SrMgAl4 [P-3m1], Ag substituting for Mg, 1 in 9
functional: HSE06 hybrid DFT
remark: doubtful
electronic density of states near the Fermi level (within about 0.4 eV): 0.387 states/eV per atom

NiTa2O6 [P42/mnm], Hf substituting for Ni, 1 in 4
functional: vdW-DF-C09
M_tot per cell: 4 Bohr magnetons
largest local magnetic moment (spin contribution): 1.262 Bohr magnetons